Formula; Symmetry; Case; Functional; Result
Mg4CdO5; C2/m; on the lattice of Mg4ZnO5; DFT-HSE06; theoretical direct band gap 5.485 eV
MnNi4; I4/m; -; DFT-r2SCAN; theoretical E_gap 0.0 eV
Cu2TlInSe4; I-4; -; DFT-PBEsol; "crystallographic density Dx 6.417 g/cc; average nearest-neighbor distance 2.458 Å; lattice constant a 5.804 Å; c 11.71 Å; mean interatomic distance between indium and its 4 nearest neighbouring atoms 2.625 Å; mean interatomic distance between thallium and its 4 nearest neighbouring atoms 2.705 Å"
MgGeN2 (magnesium germanium nitride); I-42d; -; WC; hole conductivity effective mass (directional harmonic mean) 0.544 m₀